Simulation summary

Compound, Symmetry, Case, Method, T_C^MFA (linear response) [K]
MoFeCl6, #9, transition: Curie, "r2SCAN linear response, mean field", 377
Cs8Mn2S9, P1, transition: Curie, "r2SCAN linear response, mean field", 588